{"formula": "orthorhombic rhodium trifluoride", "sg": "No. 62", "xc": "DFT (r2SCAN)", "average Bader charge of Rh [e]": 1.73, "average Bader charge of F [e]": -0.58}
{"formula": "hexagonal Fr2S2O6", "sg": "No. 186", "xc": "DFT (r2SCAN)", "average Bader charge of Fr [e]": 0.94, "average Bader charge of S [e]": 3.28, "average Bader charge of O [e]": -1.41}
{"formula": "orthorhombic Li2AgNbS4", "sg": "No. 31", "xc": "DFT (r2SCAN)", "average Bader charge of Li [e]": 0.89, "average Bader charge of Ag [e]": 0.48, "average Bader charge of Nb [e]": 1.97, "average Bader charge of S [e]": -1.06}
{"formula": "W3Ni2Ir2", "sg": "Cmmm", "xc": "DFT (r2SCAN)", "average Bader charge of W [e]": 0.83, "average Bader charge of Ni [e]": -0.33, "average Bader charge of Ir [e]": -0.92}